Computed values

Ba3GeO5 (P-43m) by OFR2 -> electron band mass 0.41 m0
rock-salt NaF (Fm-3m, no. 225) by DFT (PBEsol) -> electron band mass 0.56 m0